First-principles data

Task: estimate the RPBE ΔSCF on r2SCAN+rVV10 geometries result for an F atom (bonded to W; F-W 1.87 Å) of intact adsorbed WF6 on bare (110)-oriented tungsten surface (coverage 0.88 per nm²) (remark: not checked against measurements; at best metastable, as a reacted form is lower; a charge-transfer final state, so the main line may lie higher).
Answer: ΔBE(F 1s) vs. F bonded to W in WF6(g) (adsorbate-free surface work function Φ added) -4.53 eV

Q: What does PBEsol ΔSCF on r2SCAN+rVV10 geometries give for an F atom (in F4Mo; bonded to Mo; F-Mo 1.91 Å) of reacted MoF6 (split into F4MoO (with O from the slab, on O and Ti) and 2 × F (on Ti)) on bare rutile TiO2(110) (coverage 0.87 per nm²) (remark: not checked against measurements; other products may be lower)?
A: The F 1s core-level shift (CLS) from the line of F bound to Mo in gas-phase MoF6 is -4.10 eV.

Q: What does PBEsol ΔSCF on r2SCAN+rVV10 geometries give for an F atom (in C5H5F3O2; bonded to C; one of 3 alike) of reacted trifluoroacetylacetone (enol) (turned into C6H8F3O2 (with CH3 from the slab, on Si)) on α-cristobalite SiO2(101) slab terminated by 2.4 Me3SiO and 2.4 OH groups per nm² of surface (coverage 0.61 per nm²) (remark: not checked against measurements; one of several forms of this termination; other products may be lower)?
A: The core-level F 1s binding-energy shift (relative to F bonded to C in gaseous Htfac) is -1.37 eV.

Q: What does all-electron r2SCAN ΔSCF on r2SCAN+rVV10 geometries give for an F atom (bonded to N) of gaseous nitrosyl fluoride (FNO) (isolated molecule)?
A: The F 1s core-level shift (CLS) from the line of F bound to H in gas-phase HF is -2.47 eV.

Q: What does HSE06 ΔSCF on r2SCAN+rVV10 geometries give for an F atom (bonded to 2 Hf of the surface) of reacted hexafluorobutadiene (split into C4F5 (on O) and F (on Hf)) on aminated m-HfO2(001) with 3.8 bridging NH2/nm² and 3.8 bridging OH/nm² (coverage 0.95 per nm²) (remark: not checked against measurements; the surface is metastable, as it has a lower form; other products may be lower)?
A: The E_B(F 1s) minus E_B of F bonded to C in gaseous C4F6 (F–C 1.35 Å) is -4.38 eV.

Task: estimate the r2SCAN ΔSCF on r2SCAN+rVV10 geometries result for an F atom (in F2HN, which has no bond to the surface; bonded to N; one of 2 alike) of reacted NF3 (split into F2HN (with H from the slab, with no bond to the surface) and F (on Ti)) on TiN(111), with a full layer of NH in the places of the next N (coverage 1.08 per nm²) (remark: not checked against measurements; an idealized termination; other products may be lower; a charge-transfer final state, so the main line may lie higher).
Answer: ΔBE(F 1s) vs. F bonded to N in NF3(g) (adsorbate-free surface work function Φ added) -5.83 eV and F 1s BE shift due to final-state effects, referenced to F bound to N in NF3 vapor (WF of the adsorbate-free surface added to the BE) -3.31 eV

Q: What does PBEsol ΔSCF on r2SCAN+rVV10 geometries give for an F atom (bonded to Al of the surface; accepting an H bond from N) of reacted WF6 (split into F5H2NW (with NH2 from the slab, on N) and F (on Al)) on AlN(10-10) with coadsorbed NH2 and H, one on each first-layer Al and N atom, respectively (coverage 1.08 per nm²) (remark: not checked against measurements; other products may be lower)?
A: The F 1s core-level shift (CLS) from the line of F bound to W in gas-phase WF6 is -4.38 eV.

Q: What does PBEsol ΔSCF on r2SCAN+rVV10 geometries give for an F atom (in BF2; bonded to B) of reacted BF3 (split into BF2 (on N and Si) and F (on Si)) on bare β-Si3N4(0001) (coverage 0.67 per nm²) (remark: not checked against measurements; the surface is metastable, as it has a lower form; other products may be lower)?
A: The F 1s core-level shift (CLS) from the line of F bound to B in gas-phase BF3 is -1.07 eV.